Simulation summary

Calculations on Pd2Ni3GeSi3 (space group #38) with r2SCAN yield a DOS near EF (about ±0.4 eV) of 0.347 states/eV per atom.
With AM05, we obtain for Y4Nb2Ir8GaSi5 (space group Cmm2) (far pair) a DOS near EF (about ±0.4 eV) of 0.569 states/eV per atom.
Calculations on magnesium incorporated on the manganese sublattice (Mg_Mn) (6-fold site) in Cr3Mn3Te8 (space group #166) (1 out of 6) with PBEsol yield a DOS near EF (about ±0.4 eV) of 0.452 states/eV per atom, a spin polarization near the Fermi level of 5.61 %, a total spin magnetic moment of the cell of 40.9 μB and a largest local spin magnetic moment μ_spin of 4.102 μB.
With r2SCAN+SOC, we obtain for aluminum incorporated on the magnesium sublattice (Al_Mg) (next to 2 Ag, 1 Au, 5 La and 4 Mg) in Mg4La2AuAg (space group #38) (1 out of 16) a DOS near EF (about ±0.4 eV) of 0.589 states/eV per atom.
Calculations on zirconium incorporated on the yttrium sublattice (Zr_Y) in Mg3Y3RhCuZn (space group #143) (1 out of 9) with PBEsol yield a DOS near EF (about ±0.4 eV) of 0.775 states/eV per atom.
With r2SCAN, we obtain for a neutral sulfur vacancy defect (Va_S) (next to 1 S and 1 V) in VSnS4 (space group #14) (supercell size: 24 atoms) a DOS near EF (about ±0.4 eV) of 0.345 states/eV per atom, a spin polarization near the Fermi level of 62.79 %, a total spin magnetic moment of the cell of 6.042 μB and a largest local spin magnetic moment μ_spin of 1.758 μB.
Calculations on Cd substituting for In (12-fold site) in LaMnIn5 (space group P4/mmm) (1 in 20) with WC yield a DOS near EF (about ±0.4 eV) of 0.583 states/eV per atom, a spin polarization near the Fermi level of -29.46 %, a total spin magnetic moment of the cell of 11.24 μB and a largest local spin magnetic moment μ_spin of 3.073 μB.
Calculations on neutral cobalt on the niobium site (Co_Nb) in NbCo2Cu (space group #225) (supercell size: 32 atoms) with AM05 yield a DOS near EF (about ±0.4 eV) of 0.824 states/eV per atom, a spin polarization near the Fermi level of -16.83 %, a total spin magnetic moment of the cell of 3.783 μB and a largest local spin magnetic moment μ_spin of 1.801 μB.
With AM05, we obtain for a neutral molybdenum vacancy defect (v_Mo) in Zr2MoAu (space group #123) (supercell size: 32 atoms) a DOS near EF (about ±0.4 eV) of 0.828 states/eV per atom.
With SOGGA, we obtain for niobium incorporated on the zirconium sublattice (Nb_Zr) (site 3 of 3) in Zr5Ti3N8 (space group #123) (doped with 10% niobium) a DOS near EF (about ±0.4 eV) of 0.403 states/eV per atom.
Calculations on niobium incorporated on the titanium sublattice (Nb_Ti) in ZrTi2N (space group #65) (1 out of 18) with r2SCAN yield a DOS near EF (about ±0.4 eV) of 0.535 states/eV per atom.
Calculations on lead incorporated on the titanium sublattice (Pb_Ti) in hexagonal titanium diboride (1 out of 8) with BLYP yield a DOS near EF (about ±0.4 eV) of 0.246 states/eV per atom.
Calculations on 4Ha-tantalum diselenide with rev-vdW-DF2 yield a DOS near EF (about ±0.4 eV) of 0.677 states/eV per atom.
With r2SCAN+D3(BJ)-ATM, we obtain for a neutral aluminum vacancy defect (v_Al) in Zr2AgAl (space group #123) (supercell size: 32 atoms) a DOS near EF (about ±0.4 eV) of 0.766 states/eV per atom.
With HSE06, we obtain for neutral palladium on the magnesium site (Pd_Mg) in SrMgPdZn (space group #160) (supercell size: 32 atoms) a DOS near EF (about ±0.4 eV) of 0.387 states/eV per atom.
Calculations on a neutral niobium vacancy defect (v_Nb) (site 3 of 3) in Nb3Mo4 (space group #160) (supercell size: 28 atoms) with r2SCAN yield a DOS near EF (about ±0.4 eV) of 0.696 states/eV per atom.
With HISS, we obtain for Si substituting for C (site 2 of 2) in Zr5C4N (space group C2/m) (1 in 12) a DOS near EF (about ±0.4 eV) of 0.129 states/eV per atom.
Calculations on Ir5Co9 (space group #156) with MS-PBEl yield a DOS near EF (about ±0.4 eV) of 1.022 states/eV per atom, a spin polarization near the Fermi level of -14.73 % and a largest local spin magnetic moment μ_spin of 1.929 μB.
With HSE06, we obtain for titanium incorporated on the tantalum sublattice (Ti_Ta) in cubic tantalum carbide (1 out of 27) a DOS near EF (about ±0.4 eV) of 0.230 states/eV per atom.
Calculations on BaCuBi (space group #187) with PBEsol yield a DOS near EF (about ±0.4 eV) of 0.356 states/eV per atom.
Calculations on silver incorporated on the rhodium sublattice (Ag_Rh) in Y3RhSi3 (space group #2) (1 out of 4) with SOGGA11 yield a DOS near EF (about ±0.4 eV) of 0.572 states/eV per atom.
Calculations on La3S4 (space group #220) with r2SCAN-L (remark: doubtful: the average over energy may be far from the value at the Fermi level itself, and can even change the other way) yield a DOS near EF (about ±0.4 eV) of 0.733 states/eV per atom.
With rev-vdW-DF2, we obtain for neutral tin on the germanium site (Sn_Ge) (4-fold site) in La2Zn4SnGe3 (space group #115) (supercell size: 30 atoms) a DOS near EF (about ±0.4 eV) of 0.431 states/eV per atom.
With r2SCAN+rVV10, we obtain for WTiMo2S8 (space group #44) a DOS near EF (about ±0.4 eV) of 0.251 states/eV per atom.
With PBEsol, we obtain for a neutral titanium vacancy defect (v_Ti) (site 5 of 6) in Ti2CN (space group #156) (supercell size: 48 atoms) a DOS near EF (about ±0.4 eV) of 0.245 states/eV per atom.
Calculations on Hf substituting for In in φ-AgIn2 (space group I4/mcm) (1 in 16) with HSEsol yield a DOS near EF (about ±0.4 eV) of 0.366 states/eV per atom.
With HSE06, we obtain for TaRuRh2 (space group #63) a DOS near EF (about ±0.4 eV) of 0.507 states/eV per atom and a mixing energy relative to TaRh3 and TaRu3 in the P63/mmc structure of -34.56 meV atom⁻¹.
Calculations on Pt2BiTe3 (space group #164) with PBEsol yield a DOS near EF (about ±0.4 eV) of 0.421 states/eV per atom.
With r2SCAN, we obtain for BaIr2O6 (space group P-31m) a DOS near EF (about ±0.4 eV) of 0.516 states/eV per atom.
With r2SCAN, we obtain for Ni3Sb2As2 (space group #14) a DOS near EF (about ±0.4 eV) of 0.479 states/eV per atom.
Calculations on a neutral nitrogen vacancy defect (v_N) in Mn7InN2 (space group #123) (supercell size: 40 atoms) with HSE06 yield a DOS near EF (about ±0.4 eV) of 0.344 states/eV per atom, a spin polarization near the Fermi level of -49.84 %, a total spin magnetic moment of the cell of 105.3 μB and a largest local spin magnetic moment μ_spin of 4.010 μB.
With LAK, we obtain for a neutral Ca vacancy in CaPb3 (space group Pm-3m) (32-atom cell) (remark: doubtful) a DOS near EF (about ±0.4 eV) of 0.551 states/eV per atom.